Calculated properties

At the ωB97X-D3(BJ) level, the gas-phase oxidative addition Ru(tmm)(CO)2 + H2S → RuH(tmm)(SH)(CO)2 (tmm: trimethylenemethane) (remark: a species has a lower, rearranged form; a species is a high-lying triplet, not what would really form) shows a S-H distance (broken bond, in the product) of 3.09 Å, a S-H Mayer bond order (broken bond, in the product) of 0.00, a Ru-S distance (new bond in the product) of 2.30 Å, a Ru-S Mayer bond order (new bond in the product) of 1.11, a Ru-H distance (new bond in the product) of 1.59 Å and a Ru-H Mayer bond order (new bond in the product) of 0.84.
According to ωB97X-D3(BJ), the vapor-phase oxidative addition (OA) step PtCl2(CO)2 + H2S → PtH(SH)Cl2(CO)2 has a S-H distance (broken bond, in the product) of 2.63 Å, a S-H Mayer bond order (broken bond, in the product) of 0.06, a Pt-S distance (new bond in the product) of 2.31 Å, a Pt-S Mayer bond order (new bond in the product) of 0.91, a Pt-H distance (new bond in the product) of 1.53 Å and a Pt-H Mayer bond order (new bond in the product) of 0.83.
At the ωB97X-D3(BJ) level, the initial complex formed between RhCl(CO) and H2S in the gas phase before the oxidative-addition step that yields RhH(SH)Cl(CO) (triplet electronic state) shows a S-H distance (bond that the reaction breaks) of 1.35 Å, a S-H Mayer bond order (bond that the reaction breaks) of 0.95, a Rh-S distance (bond that the reaction forms) of 2.53 Å, a Rh-S Mayer bond order (bond that the reaction forms) of 0.48, a Rh-H distance (bond that the reaction forms) of 2.91 Å and a Rh-H Mayer bond order (bond that the reaction forms) of 0.00.